Task: estimate the r2SCAN+rVV10 result for 1L NbOCl₂ (NbOI₂-type) with a neutral 180° domain wall (at +4% strain along the metal-oxygen chain axis with the other axis held, started within a pair of chains, two walls per 4 cells) (remark: not checked against measurements; the wall may be at a saddle, and functionals differ widely).
Answer: DW energy EDW (negative if the striped state is preferred) 2.40 meV/Å, domain-wall width estimated from the steepest between-row gradient 3.0 Å and maximum polar displacement within a domain as a fraction of the single-domain value 1